Q: What does HISS give for interstitial Cl in amorphous In-Ga-Zn oxide (In:Ga:Zn = 1:4:1) (mean over sites) (remark: a learned potential made the glass; not checked against measurements; a lower hop is often missed; one hop doesn't show how mobile it is)?
A: The minimum single-hop activation energy for Cl migration, q = -1 is 1.64 eV.

Task: estimate the DD-PBE0 result for the molecular O2 interstitial defect in a-InGaZnO4 (mean over sites beside voids) (remark: a learned potential made the glass; not checked against measurements; it may sooner change its charge at most sites; a lower hop is often missed; one hop doesn't show how mobile it is; the sites that gave a value needn't be typical).
Answer: minimum activation energy for a single O2 diffusion jump in the 0 charge state 1.91 eV